First-principles data

Ru(0001), with a full layer of H in fcc hollows, surface Ru atom (bonded to 2 H and 9 Ru; level with the adsorbate-free surface's top heavy atom) beside reacted O3 (split into H2O2 (with H2 from the slab, on Ru) and O (on Ru)), coverage 0.99 per nm²; PBEsol ΔSCF on r2SCAN+rVV10 geometries (remark: other products may be lower); Ru 3d5/2 core-level binding energy (CLBE, Fermi-level reference, aligned to one measured peak) 279.72 eV; binding energy offset of the ruthenium 3d5/2 photoemission peak from the substrate's own peak -0.28 eV